NaSeO2F (P21/m) was studied in M06-SX, where its calculated smallest direct gap equals 6.323 eV.
Within GW (G₀W₀@HSE06), Sn2Pb2SSe3 (P3m1, no. 156) (at 3 GPa) is found to have a calculated smallest direct gap of 0.907 eV.
Li2ThBi2 (P-3m1, no. 164) (at 3 GPa) was studied in HSE12+SOC (remark: doubtful: the gap is so narrow that the bands may be crossed or inverted), where its calculated smallest direct gap equals 0.680 eV.
Sc2In3Ga2N7 (I4mm) was studied in DFT-HSE06, where its calculated smallest direct gap equals 1.682 eV.
Within Hartree-Fock, C18H4F4N4S4 (P-1, no. 2) is found to have a calculated smallest direct gap of 7.921 eV.
Within MS0, Zn2SiSe4 (I-42d, no. 122) is found to have a calculated smallest direct gap of 1.949 eV.
KTl2TaSe4 (I-42m) was studied in DD-r2SCANH, where its calculated smallest direct gap equals 3.117 eV.
C14H16Cl2N2O6 (P-1) (at 4 GPa) was studied in B1WC, where its calculated smallest direct gap equals 2.458 eV.
Within DD-RSH-CAM, CsKI2O6 (Pm, no. 6) is found to have a calculated smallest direct gap of 5.740 eV and a 50th-percentile optical transition energy of 11.34 eV.
YInTa2O8 (P2) (on the lattice of LaYTa2O8) was studied in DFT-HSE06, where its calculated smallest direct gap equals 4.745 eV and its 50th-percentile optical transition energy equals 9.528 eV.
Within DFT-HSE06, Mg8TiSi3O16 (Pm) is found to have a calculated smallest direct gap of 6.467 eV and a 50th-percentile optical transition energy of 13.52 eV.
Na2ScAsSe2S2 (P2/m, no. 10) (on the lattice of Na2ScSbSe2S2) was studied in CAM-B3LYP, where its calculated smallest direct gap equals 4.550 eV.
KAlTe2 (P42/m, no. 84) (+3% biaxial strain in the (001) plane, other dimensions held) was studied in M08-SO, where its calculated smallest direct gap equals 4.781 eV.
Within DFT-HSE06, ThZrTiO6 (Cm, no. 8) (-0.8% uniaxial strain along [100]) is found to have a calculated smallest direct gap of 5.117 eV, a directional harmonic mean hole mass ⟨1/mh*⟩⁻¹ of 1.492 m_0, an E(ε) − E(0) of 0.434 meV/atom and a uniaxial stress σ (positive in tension) of -1.288 GPa.
Within DFT-r2SCAN, SrSn2Se3 (Immm, no. 71) is found to have a calculated smallest direct gap of 0.977 eV.
Within DFT-HSE06, Cd6Mg2Se5Te3 (P3m1, no. 156) is found to have a calculated smallest direct gap of 1.121 eV.
Within MS1, Ba3SrO4 (Amm2) is found to have a calculated smallest direct gap of 2.466 eV.
C12H14Cl2N2O8 (P-1, no. 2) was studied in r2SCAN+rVV10, where its calculated smallest direct gap equals 3.604 eV.
IrSeF (P3m1, no. 156) was studied in DD-PBE0, where its calculated smallest direct gap equals 2.569 eV.
Within DFT-HSE06, LuAsO3 (R3m, no. 160) is found to have a calculated smallest direct gap of 5.781 eV, a G_VRH of 26.05 GPa, an isotropic Young's modulus in the Voigt–Reuss–Hill (VRH) scheme of 70.62 GPa, an elastic constant C11 of 161.5 GPa, an elastic constant C12 of 99.03 GPa and an elastic constant C13 of 54.03 GPa.
Within r2SCAN+D3(BJ), Hf2TiSSe5 (P3m1, no. 156) (+1.5% biaxial strain in the (0001) plane) is found to have a calculated smallest direct gap of 0.451 eV.
CaCdTi4O8 (Amm2, no. 38) was studied in DFT-HSE06 (remark: doubtful), where its calculated smallest direct gap equals 1.057 eV.
Within DFT (LDA), AlSiO3 (P-31m, no. 162) is found to have a calculated smallest direct gap of 5.461 eV.
PbMgSeTe (P2/m) was studied in DFT-r2SCAN, where its calculated smallest direct gap equals 0.760 eV.
Within DFT-r2SCAN, Rb2Cu2TiS4 (P42/mcm, no. 132) (+1% biaxial strain in the (001) plane, other dimensions held) is found to have a calculated smallest direct gap of 2.144 eV.
Within DFT-HSE06, SrB2PbO6 (R-3) (+1.5% biaxial strain in the (0001) plane) is found to have a calculated smallest direct gap of 4.312 eV, an E(ε) − E(0) of 3.404 meV/atom and a mean biaxial stress (tension positive) of 3.067 GPa.
Zn5HgSe3Te3 (P3m1) (at 1.5 GPa) was studied in HSE12, where its calculated smallest direct gap equals 1.589 eV and its 50th-percentile optical transition energy equals 5.918 eV.
Within mBJ, Na2Sn2O5 (C2/m) is found to have a calculated smallest direct gap of 3.097 eV.
Within HSE06+D3(BJ), XeC2O4F2 (C2/m, no. 12) is found to have a calculated smallest direct gap of 4.919 eV.
TiSOCl6 (P-1, no. 2) (-2% biaxial strain in the (001) plane) was studied in HSE06+D3(BJ), where its calculated smallest direct gap equals 3.697 eV.
Within rev-vdW-DF2, HfZr2S3Se3 (Cm) is found to have a calculated smallest direct gap of 0.766 eV.
KBe4As2P (R-3m, no. 166) (on the lattice of RbBe4As2P) was studied in DFT-HSE06, where its calculated smallest direct gap equals 1.514 eV.